- α-cristobalite SiO2(101) with 4.9 single silanols per nm², reaction O-SiMe2(NMe2)* + HCOOH → O-SiMe2(O2CH)* + HNMe2 (co-reactant's ligand exchange; following O-H* + SiMe2(NMe2)2 → O-SiMe2(NMe2)* + HNMe2; the grafted Si is bonded to one O of the surface), 1.63 nm² cell: ωB97M-V//r²SCAN+rVV10 with a CCSD(T) cluster correction (remark: r2SCAN+rVV10 missed its lab check on barriers; the saddle may be that of another motion) surface reaction barrier from the adsorbed reactant, E_act 0.35 eV, ΔE‡ measured from the infinitely separated reactants 0.07 eV, reverse barrier from the adsorbed products 0.84 eV, max(E_j − E_i) over all states i and later states j of the reaction path, including the desorbed state 0.35 eV
- Si(100)-(2×1):H (one H per dimer atom), reaction Si-H* + AlMe2(OiPr) → Si-Me* + AlHMe(OiPr) (ligand's swap with surface hydrogen), lateral cell size 1.18 nm²: rev-vdW-DF2//r²SCAN+rVV10 (remark: not checked against measurements) E(TS) − E(adsorbed reactants) 1.02 eV, energy of the activated complex with the isolated reactants taken as zero 0.46 eV, reverse barrier from the adsorbed products 0.84 eV, overall barrier E_b (biggest climb from any state to a downstream state, up to and including desorption) 1.02 eV
- (2×1)-reconstructed Si₀.₅Ge₀.₅(100) surface with each dimer atom terminated by one hydrogen atom, etch step (*GeH)(*Si)2SiH + HF(g) → (*GeH)(*Si)SiHF + *SiH (HF breaking the Si-Si back bond), Si site, nearest neighbors before the step: H 1.49 Å, Si 2.35 Å, Si 2.36 Å, Ge 2.46 Å, bond broken: 2.36 Å, cell area: 1.22 nm²: r²SCAN+rVV10 (remark: this method missed its lab check on barriers; one random arrangement of the alloy) E(TS) − E(adsorbed reactants) 1.59 eV, transition-state energy minus the sum of the isolated reactant energies 1.35 eV, E_a (reverse) 1.96 eV